Relaxed structures from a DFT study of these cases:
- a Ga vacancy with added 3 H near the interface of Si3N4 on the polar faces of Al0.25Ga0.75N
- a Ga vacancy near the interface of Si3N4 on the polar faces of Al0.25Ga0.75N

They can include metastable forms and reference structures, such as a clean host or a free molecule. Learned potentials proposed many of the starting structures, and made any amorphous part.

A periodic cell (Al20Ga54H24N146Si50), relaxed in r2SCAN:
294
Lattice="11.4786 0 0 -0.4415 11.4701 0 -0.3003 -0.2072 23.7841" pbc="T T T"
H 7.174 10.312 0
N 10.192 1.199 0.455
N 0.042 6.621 0.529
N 9.171 4.404 0.674
N 6.985 1.977 0.767
N 3.827 2.708 0.834
N 0.745 3.512 0.835
N 6.083 5.019 0.764
N 2.119 8.893 0.835
N 10.55 9.673 0.796
N 4.294 11.077 0.775
N 1.63 0.406 0.937
N 3.097 5.797 0.933
N 8.285 7.359 0.89
N 5.231 8.035 0.896
N 7.438 10.416 0.969
Ga 8.733 2.495 1.242
Al 0.398 1.667 1.349
Ga 10.124 7.837 1.286
Al 9.22 10.965 1.261
Ga 6.526 0.28 1.425
Ga 3.351 0.888 1.438
Ga 5.686 3.182 1.398
Ga 10.948 4.862 1.399
Ga 7.829 5.564 1.44
Al 4.758 6.262 1.444
Ga 1.791 7.043 1.368
Al 0.828 10.178 1.402
Ga 2.575 4.091 1.454
Ga 6.978 8.626 1.523
Ga 3.898 9.326 1.491
N 8.787 2.509 3.244
N 10.091 7.804 3.237
N 9.191 10.945 3.17
N 0.357 1.737 3.263
N 10.97 4.831 3.306
N 0.831 10.058 3.323
N 6.513 0.209 3.363
N 3.481 0.945 3.383
N 5.663 3.313 3.353
N 2.577 4.048 3.397
N 7.824 5.534 3.355
N 4.828 6.32 3.362
N 1.743 7.109 3.363
N 6.947 8.606 3.425
N 3.896 9.316 3.414
Ga 10.476 9.621 3.809
Ga 1.675 0.426 3.914
Ga 10.091 1.227 3.932
Ga 6.999 2.008 3.939
Ga 9.203 4.279 3.949
Al 3.049 5.82 3.919
Ga 3.905 2.748 3.982
Ga 0.809 3.499 3.962
Al 6.093 5.049 3.971
Ga -0.029 6.601 3.977
Ga 8.326 7.329 3.964
Al 5.223 8.068 4.003
Al 2.135 8.854 3.984
Ga 7.436 10.43 3.958
Ga 4.339 11.14 4.038
N 10.282 9.608 5.747
N 3.025 5.831 5.841
N 1.719 0.451 5.889
N 10.104 1.214 5.876
N 6.999 1.952 5.908
N 3.92 2.764 5.923
N 0.797 3.511 5.912
N 9.265 4.298 5.893
N 6.129 5.038 5.855
N 0.009 6.545 5.916
N 8.345 7.352 5.886
N 5.229 8.103 5.881
N 2.235 8.834 5.885
H -0.359 10.15 5.934
N 7.364 10.449 5.895
N 4.362 11.126 5.993
Ga 8.78 2.497 6.524
Ga 5.697 3.266 6.541
Ga 2.581 4.046 6.523
Al 11.005 4.778 6.501
Ga 7.895 5.565 6.509
Ga 4.799 6.304 6.52
Al 1.755 7.082 6.48
Ga 7.007 8.633 6.509
Al 3.982 9.336 6.537
Al 6.54 0.213 6.55
Ga 3.496 1.009 6.585
Ga 0.382 1.709 6.578
Ga 10.123 7.832 6.581
Ga 9.103 10.947 6.614
Ga 1.314 10.232 6.79
N 11.04 4.713 8.39
N 7.837 5.556 8.447
N 1.792 7.083 8.363
N 10.132 7.728 8.435
N 3.98 9.306 8.425
N 6.518 0.217 8.453
N 3.457 1.042 8.545
N 0.445 1.673 8.543
N 8.775 2.531 8.463
N 5.658 3.294 8.499
N 2.64 4.003 8.488
N 4.858 6.309 8.482
N 6.979 8.62 8.457
N 9.141 10.984 8.474
N 1.064 10.226 8.578
Ga 0.014 6.554 8.889
Ga 9.23 4.329 9.005
Ga 8.394 7.387 8.988
Al 5.268 8.082 9.027
Ga 10.095 1.191 9.091
Ga 7.008 1.993 9.079
Al 3.938 2.774 9.108
Ga 0.873 3.476 9.117
Al 6.141 5.035 9.051
Ga 3.057 5.807 9.084
Ga 7.479 10.418 9.08
Ga 4.31 11.129 9.06
Al 1.752 0.448 9.203
Ga 2.177 8.835 9.15
H 10.621 10.067 10.411
N 0.139 6.455 10.859
H 10.7 6.886 10.928
N 8.353 7.442 10.939
N 5.212 8.088 10.925
N 3.944 2.786 11.017
N 9.222 4.352 10.95
N 6.168 5.026 10.954
N 2.992 5.839 11.044
N 4.266 11.052 11.019
N 10.083 1.361 11.056
N 7.056 1.992 11.069
N 0.873 3.446 11.143
N 2.192 8.798 11.127
N 7.443 10.43 11.079
N 1.74 0.473 11.151
N 10.59 9.953 11.44
Ga 11.012 4.747 11.544
Ga 6.465 0.183 11.586
Al 8.789 2.622 11.562
Ga 5.71 3.256 11.64
Ga 7.896 5.652 11.582
Ga 4.806 6.272 11.562
Ga 6.935 8.634 11.577
Al 3.941 9.272 11.617
Ga 3.529 1.001 11.707
Al 0.372 1.692 11.675
Al 1.722 7.067 11.7
Ga 2.634 4.055 11.786
Ga 9.798 8.311 11.773
Ga 9.05 11.199 11.835
Ga 1.05 10.164 11.944
H 3.877 1.194 13.322
H 0.202 1.491 13.251
N 6.089 -0.002 13.42
N 8.937 2.965 13.384
N 10.794 5.222 13.445
N 8.071 5.778 13.507
N 5.001 6.12 13.465
N 9.965 7.844 13.542
N 6.969 8.282 13.465
N 1.384 7.176 13.554
N 4.058 8.702 13.573
N 5.575 3.17 13.725
N 2.949 4.286 13.663
N 9.003 0.035 13.832
H -0.021 4.566 13.9
Si 9.148 4.577 13.936
N 1.598 9.852 13.853
H 6.542 3.406 13.974
H 4.265 9.637 13.965
Si -0.216 6.853 14.117
Si 8.355 7.401 14.051
Si 5.475 7.625 14.059
Si 4.553 4.663 14.217
H 0.429 2.659 14.29
Si 2.389 8.355 14.337
Si 5.529 1.341 14.406
H 9.311 11.012 14.374
Si 6.931 11.217 14.506
Si 8.802 1.759 14.583
N 0.539 3.402 14.995
N 7.216 1.413 15.138
Si 2.166 3.903 15.121
Si 0.889 10.618 15.133
N 1.506 0.82 15.386
N 10.658 10.653 15.538
N 9.2 4.333 15.603
N 3.361 2.74 15.708
N 8.444 7.855 15.739
N 4.63 0.454 15.77
N 10.074 1.85 15.777
N 5.676 7.664 15.769
N 6.576 10.19 15.796
N 4.702 4.84 15.95
N -0.396 6.799 15.866
Si 10.61 3.466 16.031
N 2.795 8.05 16.021
Si -0.124 0.816 16.142
Si 3.008 1.181 16.152
H 9.032 5.12 16.216
N 1.942 5.259 16.246
Si 7.018 8.603 16.311
Si 4.53 3.347 16.841
Si 9.797 7.589 16.762
Si 4.36 7.933 16.765
N 1.271 10.031 16.766
Si 5.25 10.873 16.786
H 6.402 2.058 16.915
Si 0.492 5.756 17.008
Si 3.434 5.397 17.058
Si -0.383 10.206 17.162
N 4.232 9.58 17.398
N 11.068 4.214 17.471
Si 2.496 9.172 17.467
N 5.683 2.363 17.579
H 6.807 6.049 17.693
N 2.579 1.355 17.797
N 10.286 8.922 17.8
N -0.163 0.323 17.865
N 9.394 6.433 17.947
N 6.843 0.127 18.036
N 4.044 6.703 17.96
N 7.071 8.774 18.018
N 3.482 4.006 18.054
H 2.02 0.621 18.202
N 0.6 6.752 18.441
H 8.732 2.145 18.514
Si 7.92 5.994 18.653
Si 7.359 10.366 18.744
Si 2.661 2.736 18.797
Si 10.054 3.889 18.912
Si 5.905 1.282 19.013
N 9.632 2.21 18.984
N 8.348 4.43 19.198
Si 10.564 6.512 19.23
N 2.098 8.849 19.197
Si 10.348 0.689 19.285
N 8.967 10.674 19.367
Si 10.099 9.299 19.507
Si 6.493 8.128 19.583
Si 4.267 6.278 19.683
N 4.968 -0.061 19.812
N 1.287 3.027 19.823
Si 1.599 7.267 19.799
N 10.925 4.979 19.934
N 3.803 2.305 19.98
N 5.417 4.905 20.018
N 2.557 5.858 20.131
N 7.492 6.864 20.105
N 4.885 7.925 20.132
N 6.391 2.481 20.231
N 9.896 7.771 20.174
N 6.629 9.758 20.18
Si 7.103 4.047 20.297
N 2.133 0.319 20.365
Si 1.709 10.064 20.443
Si 1.12 4.652 20.472
N -0.038 9.89 20.46
Si 4.886 3.373 20.614
Si 3.765 0.744 20.652
Si 4.773 9.74 20.663
Si 1.118 1.596 20.91
N 10.979 0.936 20.997
H -0.396 10.708 20.972
Si 8.691 7.375 21.325
N 0.7 7.366 21.414
H 0.158 8.23 21.376
N 3.129 9.877 21.535
Si 7.256 10.1 21.777
N 8.357 0.29 22.009
N 7.342 4.323 22.034
N 0.772 4.825 22.183
N 9.543 6.029 22.213
N 8.206 8.752 22.17
N 4.065 0.943 22.329
N 4.499 3.648 22.268
N 5.522 10.151 22.264
H 7.556 0.83 22.359
Si 9.798 1.261 22.373
N 1.661 2.294 22.394
N 10.103 3.04 22.369
H 5.467 6.139 22.394
Si -0.165 6.237 22.5
Si 8.953 4.404 22.687
Si 5.758 4.748 22.799
Si 4.04 10.829 22.814
Si 3.416 2.412 22.9
Si 0.364 3.347 22.897
H 1.896 8.67 23.598
H 10.213 9.446 23.555
H 7.911 7.301 23.664
H 4.953 7.883 23.659

A periodic cell (Al20Ga54H24N146Si50, charge +6), relaxed in r2SCAN:
294
Lattice="11.4786 0 0 -0.4415 11.4701 0 -0.3003 -0.2072 23.7841" pbc="T T T"
H 7.095 10.31 0.01
N 10.19 1.205 0.459
N 0.048 6.595 0.538
N 9.174 4.391 0.688
N 6.988 1.969 0.826
N 3.83 2.705 0.836
N 0.747 3.499 0.839
N 6.079 5.01 0.769
N 2.139 8.869 0.781
N 4.297 11.076 0.783
N 1.634 0.42 0.945
N 8.259 7.335 0.912
N 5.231 8.023 0.9
N 10.536 9.651 0.876
N 3.096 5.776 0.997
N 7.413 10.406 0.972
Ga 8.743 2.485 1.214
Ga 10.102 7.742 1.18
Al 9.167 11.005 1.186
Al 0.386 1.666 1.331
Ga 1.795 7.03 1.322
Al 0.893 10.178 1.292
Ga 6.508 0.273 1.426
Ga 3.366 0.893 1.407
Ga 5.673 3.18 1.376
Ga 2.566 4.06 1.442
Ga 10.949 4.826 1.38
Ga 7.812 5.521 1.425
Al 4.767 6.249 1.43
Ga 6.96 8.626 1.511
Ga 3.904 9.321 1.46
N 9.177 10.929 3.17
N 0.332 1.711 3.278
N 8.79 2.474 3.272
N 10.958 4.794 3.316
N 10.071 7.763 3.3
Ga 10.511 9.6 3.252
N 0.853 10.042 3.27
N 6.52 0.179 3.393
N 3.475 0.925 3.376
N 5.646 3.29 3.358
N 2.56 4.017 3.408
N 7.814 5.498 3.371
N 4.828 6.306 3.369
N 1.736 7.091 3.36
N 6.932 8.601 3.446
N 3.881 9.3 3.403
Ga 1.674 0.424 3.866
Ga 10.083 1.202 3.941
Ga 6.986 1.995 3.9
Ga 0.804 3.467 3.945
Ga 9.194 4.24 3.928
Al 6.066 5.017 3.949
Al 3.048 5.789 3.861
Ga 0.008 6.533 3.893
Ga 8.253 7.29 3.892
Ga 3.893 2.722 3.962
Al 5.192 8.054 3.978
Al 2.136 8.827 3.952
Ga 7.437 10.415 3.952
Ga 4.327 11.122 4.004
H 10.614 9.977 5.238
N 6.099 5.013 5.85
N 2.997 5.807 5.826
N 1.686 0.422 5.876
N 6.984 1.937 5.901
N 3.887 2.725 5.925
N 0.764 3.489 5.929
N 9.248 4.26 5.91
N 8.309 7.329 5.915
N 5.188 8.1 5.877
N 2.178 8.824 5.871
N 10.082 1.14 5.955
N -0.016 6.513 5.952
N 7.435 10.433 5.955
N 4.359 11.11 5.977
Ga 10.106 7.789 6.051
N 10.561 9.635 6.198
Ga 7.856 5.493 6.446
Al 1.761 7.073 6.435
Al 6.525 0.207 6.499
Ga 3.452 0.95 6.534
Ga 0.379 1.684 6.547
Ga 8.745 2.457 6.501
Ga 5.658 3.227 6.504
Ga 2.565 4.018 6.484
Al 10.973 4.733 6.482
Ga 4.769 6.285 6.471
Ga 6.944 8.634 6.456
Al 3.911 9.351 6.483
Ga 0.968 10.137 6.574
Ga 9.146 10.897 6.688
N 6.5 0.227 8.421
N 10.981 4.724 8.42
N 7.812 5.504 8.405
N 1.78 7.092 8.351
N 6.898 8.635 8.421
N 3.941 9.332 8.39
N 3.394 0.993 8.525
N 8.749 2.466 8.467
N 5.614 3.257 8.479
N 2.593 3.985 8.479
N 4.839 6.293 8.458
N 1.003 10.17 8.517
N 0.39 1.633 8.553
N 9.173 10.841 8.744
H 0.075 9.836 8.777
Ga 9.174 4.274 9.031
Al 6.066 4.974 9.049
Ga 0.236 6.31 9.018
Al 5.167 8.069 9.011
Ga 6.952 1.996 9.1
Al 3.891 2.736 9.091
Ga 0.873 3.419 9.139
Ga 3.083 5.758 9.087
Ga 7.952 7.247 9.067
Ga 2.253 8.838 9.133
Ga 4.273 11.146 9.065
Al 1.723 0.439 9.193
Ga 10.08 1.276 9.203
Ga 7.231 10.404 9.157
N 9.764 9.763 9.434
H 0.36 8.011 10.415
N 0.029 7.093 10.74
N 9.896 9.801 10.691
N 9.162 4.339 10.946
N 6.111 4.995 10.942
N 8.269 7.36 10.884
N 5.204 8.067 10.892
N 3.88 2.781 10.995
N 2.939 5.838 11.028
N 4.202 11.065 11.014
N 1.63 0.408 11.11
N 10.022 1.363 11.116
N 6.998 1.997 11.071
N 0.824 3.445 11.149
N 2.247 8.825 11.112
N 7.266 10.438 11.076
Al 8.699 2.617 11.62
Ga 7.805 5.611 11.647
Ga 4.777 6.268 11.588
Ga 9.949 7.926 11.55
Ga 6.92 8.613 11.604
Al 4.013 9.272 11.65
Ga 6.353 0.232 11.654
Ga 3.47 1.036 11.736
Al 0.323 1.644 11.734
Ga 5.636 3.242 11.68
Ga 10.872 4.518 11.709
Ga 2.616 4.06 11.837
Al 1.769 7.103 11.759
Ga 8.87 11.203 11.817
Ga 1.412 10.259 12.084
H 3.49 1.093 13.294
H 0.221 1.456 13.294
N 8.956 3.019 13.396
N 10.812 5.279 13.438
N 10.002 7.925 13.408
N 6.982 8.318 13.448
N 6.06 0.088 13.473
N 8.102 5.846 13.509
N 5.03 6.133 13.459
N 1.408 7.217 13.556
N 4.097 8.715 13.572
N 5.575 3.173 13.741
N 2.962 4.327 13.667
N 9.011 0.032 13.797
H 6.549 3.427 13.949
H 0.004 4.629 13.947
N 1.674 9.874 13.897
Si 9.135 4.633 13.997
Si 8.407 7.501 14.027
H 4.3 9.641 13.991
Si -0.203 6.937 14.117
Si 5.51 7.632 14.088
H 0.459 2.689 14.311
Si 4.565 4.69 14.252
H 9.331 11.007 14.336
Si 2.448 8.347 14.389
Si 6.944 11.233 14.523
Si 5.629 1.41 14.555
Si 8.858 1.789 14.604
N 0.548 3.476 14.96
Si 2.185 3.94 15.145
N 7.294 1.44 15.171
Si 0.924 10.655 15.171
N 1.538 0.856 15.383
N 10.692 10.672 15.53
N 9.22 4.366 15.636
N 3.393 2.777 15.704
N 8.495 7.934 15.701
N 4.672 0.508 15.807
N 10.132 1.879 15.756
N -0.386 6.846 15.841
N 5.718 7.682 15.777
N 6.588 10.212 15.797
N 4.721 4.877 15.961
N 2.838 8.057 16.036
Si 10.645 3.497 16.05
Si -0.091 0.831 16.163
Si 3.034 1.224 16.17
N 1.963 5.303 16.24
H 9.05 5.129 16.284
Si 7.055 8.634 16.325
Si 9.813 7.628 16.771
Si 4.405 7.95 16.795
N 1.301 10.039 16.768
Si 5.279 10.896 16.828
Si 4.556 3.385 16.871
H 6.484 2.15 16.994
Si 0.514 5.792 17.012
Si 3.446 5.431 17.079
Si -0.359 10.219 17.172
N 4.257 9.6 17.401
N -0.373 4.247 17.476
Si 2.527 9.193 17.499
N 5.712 2.409 17.61
H 6.82 6.066 17.707
N 2.59 1.389 17.799
N 10.306 8.943 17.809
N -0.137 0.339 17.863
N 9.408 6.452 17.931
N 4.073 6.726 17.977
N 7.099 8.795 18.023
N 6.863 0.149 18.051
N 3.489 4.035 18.061
H 2.056 0.641 18.218
N 0.617 6.786 18.433
H 8.722 2.179 18.597
Si 7.939 6.012 18.663
Si 2.682 2.758 18.811
Si 7.386 10.388 18.763
Si 10.08 3.911 18.929
Si 5.917 1.3 19.043
N 9.665 2.233 18.971
N 8.375 4.452 19.212
Si 10.581 6.535 19.225
N 2.121 8.868 19.209
Si 10.367 0.708 19.282
N 8.993 10.695 19.372
Si 10.121 9.319 19.523
Si 6.515 8.141 19.59
Si 4.29 6.294 19.705
N 4.993 -0.063 19.828
N 1.315 3.043 19.838
Si 1.619 7.285 19.802
N 10.955 5.008 19.942
N 3.846 2.306 19.967
N 5.438 4.919 20.041
N 2.574 5.875 20.134
N 7.513 6.881 20.117
N 4.908 7.941 20.143
N 9.912 7.785 20.178
N 6.662 9.765 20.196
N 6.423 2.492 20.256
Si 7.122 4.066 20.303
N 2.155 0.331 20.364
Si 1.154 4.671 20.474
N -0.017 9.901 20.48
Si 1.728 10.078 20.458
Si 4.91 3.381 20.623
Si 3.787 0.75 20.654
Si 4.795 9.739 20.675
Si 1.14 1.605 20.909
N 10.997 0.953 20.994
H -0.375 10.72 20.988
Si 8.709 7.393 21.332
N 0.716 7.38 21.424
H 0.173 8.245 21.386
N 3.147 9.88 21.553
Si 7.282 10.105 21.789
N 8.374 0.298 22.013
N 7.351 4.34 22.049
N 0.798 4.831 22.193
N 9.554 6.044 22.238
N 8.247 8.766 22.219
H 7.554 0.863 22.268
N 4.081 0.95 22.339
Si 9.809 1.279 22.329
N 4.503 3.658 22.276
N 5.548 10.15 22.288
N 1.671 2.291 22.406
N 10.111 3.051 22.377
H 5.467 6.164 22.422
Si -0.153 6.233 22.465
Si 8.96 4.412 22.681
Si 5.76 4.762 22.785
Si 4.057 10.834 22.805
Si 3.424 2.418 22.889
Si 0.377 3.349 22.886
H 1.947 8.621 23.544
H 10.135 9.406 23.629
H 7.868 7.278 23.681
H 4.963 7.871 23.661

A periodic cell (Al20Ga54H24N146Si50, charge +6), relaxed in r2SCAN:
294
Lattice="11.4786 0 0 -0.4415 11.4701 0 -0.3003 -0.2072 23.7841" pbc="T T T"
H 7.083 10.311 0.011
N 10.189 1.206 0.461
N 0.047 6.596 0.539
N 9.174 4.392 0.691
N 6.986 1.97 0.826
N 3.829 2.705 0.842
N 0.747 3.499 0.843
N 6.077 5.01 0.773
N 2.136 8.87 0.784
N 4.295 11.077 0.787
N 1.632 0.419 0.937
N 8.257 7.336 0.912
N 5.227 8.025 0.903
N 10.533 9.652 0.87
N 3.094 5.777 0.992
N 7.409 10.407 0.97
Ga 8.74 2.486 1.219
Ga 10.101 7.745 1.186
Al 9.165 11.003 1.186
Al 0.388 1.664 1.336
Ga 1.795 7.033 1.329
Al 0.887 10.18 1.296
Ga 6.506 0.274 1.431
Ga 3.36 0.891 1.416
Ga 5.672 3.18 1.382
Ga 2.566 4.063 1.446
Ga 10.949 4.827 1.383
Ga 7.811 5.523 1.429
Al 4.763 6.25 1.434
Ga 6.957 8.626 1.513
Ga 3.898 9.322 1.466
N 9.17 10.931 3.164
N 0.333 1.71 3.281
N 8.787 2.476 3.272
N 10.958 4.796 3.317
N 10.068 7.761 3.293
Ga 10.501 9.601 3.264
N 0.844 10.042 3.267
N 6.514 0.181 3.397
N 3.467 0.924 3.384
N 5.643 3.291 3.362
N 2.56 4.019 3.41
N 7.812 5.499 3.373
N 4.825 6.308 3.371
N 1.735 7.093 3.361
N 6.928 8.601 3.447
N 3.875 9.302 3.406
Ga 1.668 0.416 3.888
Ga 10.08 1.203 3.937
Ga 6.983 1.996 3.903
Ga 0.804 3.468 3.946
Ga 9.193 4.242 3.929
Al 3.045 5.792 3.869
Ga 0.007 6.535 3.896
Ga 8.251 7.292 3.895
Ga 3.889 2.722 3.966
Al 6.064 5.019 3.952
Al 5.186 8.057 3.982
Al 2.126 8.832 3.966
Ga 7.434 10.416 3.953
Ga 4.322 11.12 4.011
H 10.703 9.998 5.211
N 2.997 5.806 5.83
N 1.677 0.41 5.889
N 10.076 1.143 5.948
N 6.981 1.94 5.904
N 3.885 2.725 5.931
N 0.766 3.496 5.929
N 9.249 4.262 5.911
N 6.1 5.016 5.853
N 8.312 7.332 5.915
N 5.184 8.103 5.879
N 2.17 8.824 5.873
N -0.017 6.518 5.954
Ga 10.11 7.804 6.044
N 7.432 10.435 5.953
N 4.357 11.11 5.985
N 10.556 9.641 6.154
Ga 7.859 5.499 6.444
Al 1.764 7.081 6.441
Al 6.525 0.207 6.497
Ga 3.442 0.946 6.528
Ga 0.375 1.686 6.529
Ga 8.745 2.458 6.495
Ga 5.656 3.231 6.503
Ga 2.567 4.02 6.488
Al 10.975 4.74 6.481
Ga 4.769 6.29 6.473
Ga 6.941 8.636 6.452
Al 3.896 9.349 6.494
Ga 0.949 10.116 6.675
Ga 9.16 10.885 6.665
N 6.505 0.23 8.423
N 10.988 4.732 8.422
N 7.822 5.512 8.405
N 1.8 7.09 8.355
N 6.901 8.634 8.419
N 3.952 9.324 8.401
N 3.412 1.016 8.541
N 0.39 1.649 8.539
N 8.753 2.468 8.464
N 5.622 3.266 8.485
N 2.603 3.988 8.492
N 4.846 6.292 8.461
N 0.966 10.162 8.538
N 9.183 10.828 8.723
Al 1.716 0.389 9.049
Ga 9.183 4.278 9.021
Al 6.078 4.985 9.043
Ga 0.245 6.327 9
Al 5.17 8.067 9.008
Ga 4.271 11.135 9.031
Ga 6.958 2 9.087
Al 3.903 2.746 9.087
Ga 0.878 3.421 9.126
Ga 3.085 5.772 9.084
Ga 7.977 7.261 9.056
Ga 2.192 8.899 9.111
Ga 7.244 10.401 9.137
Ga 10.083 1.264 9.178
N 9.75 9.733 9.405
H 0.339 8.022 10.371
H 0.097 11.095 10.624
N 0.043 7.103 10.735
N 9.9 9.788 10.663
N 9.169 4.347 10.941
N 6.12 5.002 10.944
N 8.279 7.36 10.88
N 5.222 8.06 10.893
N 1.289 0.206 11.037
N 3.894 2.767 11.017
N 2.946 5.831 11.035
N 4.216 11.061 11.008
N 9.991 1.37 11.103
N 6.999 2.007 11.067
N 2.274 8.826 11.129
N 7.267 10.436 11.069
N 0.828 3.435 11.152
Ga 9.96 7.941 11.536
Ga 6.392 0.239 11.649
Al 8.695 2.63 11.611
Ga 7.819 5.623 11.641
Ga 4.781 6.27 11.588
Ga 6.935 8.606 11.598
Al 4.03 9.25 11.644
Ga 3.646 1.039 11.747
Al 0.255 1.677 11.746
Ga 5.668 3.267 11.684
Ga 10.881 4.542 11.691
Al 1.774 7.112 11.748
Ga 2.611 4.066 11.847
Ga 8.875 11.194 11.794
Ga 1.473 10.218 12.15
H 2.98 0.927 13.133
H 0.246 1.481 13.302
N 8.961 3.02 13.391
N 10.823 5.282 13.431
N 10.015 7.93 13.401
N 6.995 8.325 13.448
N 6.034 0.146 13.471
N 8.113 5.851 13.508
N 5.041 6.138 13.461
N 1.421 7.214 13.556
N 4.113 8.712 13.579
N 2.975 4.324 13.672
N 9.001 0.034 13.785
N 5.588 3.189 13.755
H 0.017 4.634 13.936
N 1.704 9.86 13.948
H 6.564 3.449 13.954
Si 9.147 4.636 13.991
Si 8.422 7.508 14.024
H 4.306 9.636 14.006
Si -0.193 6.942 14.114
Si 5.526 7.636 14.09
H 0.472 2.694 14.312
Si 4.572 4.704 14.259
H 9.31 10.997 14.325
Si 2.467 8.325 14.405
Si 6.932 11.242 14.516
Si 5.664 1.45 14.605
Si 8.876 1.789 14.598
N 0.56 3.48 14.962
N 7.318 1.445 15.186
Si 2.195 3.945 15.151
Si 0.937 10.645 15.202
N 1.553 0.85 15.387
N 10.704 10.669 15.541
N 9.232 4.367 15.63
N 10.149 1.88 15.747
N 3.407 2.776 15.702
N 8.506 7.943 15.699
N 4.687 0.52 15.817
N -0.379 6.85 15.84
N 5.73 7.683 15.78
N 6.583 10.216 15.787
Si 10.656 3.499 16.049
N 4.724 4.884 15.967
N 2.85 8.045 16.051
Si -0.082 0.83 16.168
Si 3.045 1.226 16.181
N 1.969 5.305 16.243
H 9.06 5.128 16.279
Si 7.064 8.64 16.323
Si 9.821 7.631 16.773
Si 4.419 7.948 16.804
N 1.309 10.037 16.795
Si 5.286 10.897 16.837
Si 4.563 3.393 16.877
H 6.511 2.179 17.02
Si 0.518 5.795 17.014
Si 3.449 5.437 17.088
Si -0.355 10.222 17.189
N 4.263 9.6 17.403
N -0.367 4.247 17.477
Si 2.536 9.185 17.515
N 5.721 2.422 17.617
H 6.828 6.067 17.703
N 2.592 1.393 17.803
N 10.307 8.944 17.816
N -0.132 0.346 17.869
N 9.415 6.453 17.93
N 4.085 6.727 17.987
N 7.104 8.804 18.021
N 6.864 0.153 18.054
N 3.489 4.036 18.061
H 2.064 0.644 18.224
N 0.623 6.789 18.435
H 8.708 2.185 18.649
Si 7.945 6.013 18.662
Si 2.688 2.76 18.818
Si 7.39 10.394 18.768
Si 10.083 3.913 18.93
N 9.671 2.236 18.971
Si 5.913 1.303 19.051
N 8.38 4.454 19.214
Si 10.586 6.537 19.227
N 2.131 8.864 19.221
Si 10.372 0.712 19.29
N 8.998 10.699 19.374
Si 10.123 9.319 19.531
Si 6.52 8.145 19.592
Si 4.297 6.294 19.715
N 4.995 -0.065 19.83
N 1.324 3.044 19.845
Si 1.623 7.283 19.812
N 10.962 5.009 19.941
N 3.863 2.301 19.959
N 5.442 4.918 20.044
N 2.579 5.874 20.138
N 7.517 6.883 20.114
N 4.914 7.943 20.148
N 9.915 7.784 20.18
N 6.665 9.767 20.198
N 6.433 2.493 20.261
Si 7.127 4.07 20.308
N 2.158 0.332 20.366
Si 1.158 4.67 20.481
N -0.014 9.902 20.482
Si 1.732 10.078 20.466
Si 4.918 3.379 20.63
Si 3.79 0.748 20.659
Si 4.798 9.739 20.682
Si 1.144 1.604 20.916
N 11.001 0.953 21
H -0.371 10.722 20.991
Si 8.712 7.391 21.334
N 0.719 7.378 21.427
H 0.176 8.243 21.389
N 3.15 9.882 21.558
Si 7.284 10.106 21.794
N 8.377 0.299 22.014
N 7.352 4.344 22.052
N 0.798 4.83 22.197
N 9.556 6.043 22.237
N 8.248 8.765 22.216
H 7.558 0.862 22.274
N 4.085 0.952 22.341
Si 9.81 1.279 22.34
N 4.503 3.657 22.279
N 5.55 10.153 22.29
N 1.674 2.292 22.41
N 10.113 3.052 22.379
H 5.465 6.163 22.424
Si -0.152 6.232 22.473
Si 8.961 4.412 22.686
Si 5.76 4.763 22.791
Si 4.058 10.836 22.812
Si 3.425 2.417 22.897
Si 0.378 3.349 22.891
H 1.944 8.622 23.547
H 10.128 9.404 23.623
H 7.865 7.277 23.682
H 4.956 7.872 23.664
